{"formula": "Zn2Cu3Sb", "sg": "No. 164", "xc": "r²SCAN+SOC", "density of states N(E) averaged over approximately E_F ± 0.2 eV [states/eV per atom]": 0.303}
{"formula": "Ga5AgTe8", "sg": "No. 111", "xc": "r2SCAN", "mass density [g/cm³]": 5.566, "average nearest-neighbor distance ⟨d_NN⟩ [Å]": 2.638, "unit-cell edge length a [Å]": 5.959, "lattice constant c [Å]": 12.41, "⟨d_NN⟩ (Ag site, 4-fold coordination) [Å]": 2.770}
{"formula": "Al5Rh3Ir2", "sg": "No. 123", "xc": "PBEsol+DMFT", "calculated energy gap [eV]": 0.00}
{"formula": "ordered Cd0.25Hg0.75Se", "sg": "No. 121", "xc": "PET-MAD-S 1.6+D3(BJ) (machine-learned potential)", "cell volume per atom [Å³/atom]": 29.0}
{"formula": "PtNiAs2", "sg": "No. 164", "xc": "HSE06", "calculated energy gap [eV]": 0.00}
{"formula": "ordered Sr2Sb0.5As0.5", "sg": "No. 123", "xc": "HSE06", "formation energy [eV per atom]": -0.94}
{"formula": "Ba2SrPbSe4", "sg": "P2/m", "case": "+0.75% biaxial strain in the (001) plane", "xc": "r2SCAN", "E_strain [meV per atom]": 0.769, "mean biaxial stress (tension positive) [GPa]": 0.489}
{"formula": "ZrMgBaSe4", "sg": "No. 125", "case": "+2.4% (001) biaxial strain", "xc": "r2SCAN", "minimum optical phonon frequency ω_min at the Γ point (imaginary modes negative) [cm^-1]": 36.49, "average high-frequency dielectric constant": 4.484, "direction-averaged n(0)": 2.117, "linear birefringence (e-ray index minus o-ray index)": -0.034}
{"formula": "AuRhLa2C", "sg": "No. 123", "xc": "HSE06", "C33 [GPa]": 321.3, "C44 [GPa]": 23.85, "Hill-averaged Poisson ratio": 0.319, "v_L (polycrystal) [km/s]": 4.213, "transverse sound velocity v_t of the polycrystalline aggregate [km/s]": 2.173, "Debye temperature (elastic) [K]": 258.1}
{"formula": "AgAsS", "sg": "No. 62", "xc": "r2SCAN", "cell volume per atom [Å³/atom]": 23.4}
{"formula": "half-Heusler CoVGe", "xc": "PBEsol", "remark": "doubtful", "static ε_r": 43.3}
{"formula": "NbCu3", "sg": "P4/mmm", "xc": "BEEF-vdW", "cell volume per atom [Å³/atom]": 13.8}